Calculated properties

amorphous In-Ga-Zn oxide (In:Ga:Zn = 1:1:4), Zn atom (bonded to 4 O; 3.87 Å from the defect) at an O vacancy holding one H (charge +1; as H on metal; the missing O was bonded to 1 Ga and 2 Zn; nearest metals Ga at 1.7 Å, Zn at 1.9 Å, Zn at 2.9 Å, Ga at 3.4 Å and Zn at 3.4 Å) / r2SCAN (remark: such values missed their lab check; a learned potential made the glass) / nuclear quadrupole coupling constant C_Q of ⁶⁷Zn: -20.0 MHz / electric field gradient asymmetry parameter: 0.74
free-standing wurtzite (P6_3mc) GaN(112̄0) slab with 10 cation layers, with 1 H2O taken up on each face per 29 Å² cell / r2SCAN+rVV10 (remark: not checked against measurements) / energy relative to bulk wurtzite (P63mc) and isolated H₂O at 0 K: 169.8 meV per cation
Si substituting for one Mo atom at a depth of 0.7 Å in Mo(111) / rev-vdW-DF2 (remark: this method missed its lab check on pure metals) / formation energy of substitutional Si on the Mo site (referenced to the elemental solids): -1.14 eV / energy of segregation from the corresponding site 5.2 Å deep to this site (negative if favorable): -1.05 eV
polar orthorhombic HfO₂ containing Zr on 75% of the cation sites in a planar arrangement, adjacent cation planes normal to the b axis being filled in turn, stress-free, Zr24Hf8O64 cell / HSE06 on r2SCAN+rVV10 geometries / calculated bandgap energy (counting any defect levels): 5.64 eV
tetragonal (P42/nmc) Hf0.5Zr0.5O2 with Ti on 6.25% of the cation sites, stress-free, one quasi-random Hf15Zr15Ti2O64 cell / r2SCAN+rVV10 / average AIM (Bader) charge of Ti: 2.33 e / average AIM (Bader) charge of Hf: 2.74 e / average AIM (Bader) charge of Zr: 2.70 e / average AIM (Bader) charge of O: -1.35 e
amorphous InGaZnO4 of low density (5.24 g/cm³), Ga atom (bonded to 4 O; 3.37 Å from the defect) at an O vacancy (charge +2; the missing O was bonded to 1 In, 1 Ga and 1 Zn; nearest metals In at 2.3 Å, Zn at 2.4 Å, Ga at 2.8 Å, In at 3.1 Å and Ga at 3.4 Å) / HSE06 on r2SCAN geometries (remark: such values missed their lab check; a learned potential made the glass) / gallium-71 quadrupolar coupling C_Q: 18.4 MHz
OH-covered monoclinic HfO₂(1̄11) (2.3 terminal OH nm⁻², 2.3 bridging OH nm⁻²), band of the antisymmetric Hf-O stretch of O bonded to three Hf (mixed with the bend of OH bonded to two Hf; skeletal bend at Hf bonded to seven O; one mode per cell) at the reacting site after the step O-HfCl3* + H2O → O-HfCl2(OH)* + HCl (earlier: HfCl4 binds at O-H and loses Cl as HCl), 1.3 nm² cell / r2SCAN+rVV10 (remark: the product may have lower forms) / d_avg of the bonds involved in the stretching mode: 2.008 Å / Cartesian IFC between the bonded atoms in the bond direction: 11.0 eV/Å² / relative weight of the specified vibration in the band: 34 %
gas-phase dissociation AlMe(CF3)⁻ → Al(CF3)⁻ + CH3 / ωB97M-V//ωB97X-D3(BJ) (remark: not checked against measurements) / 0 K dissociation energy: 2.99 eV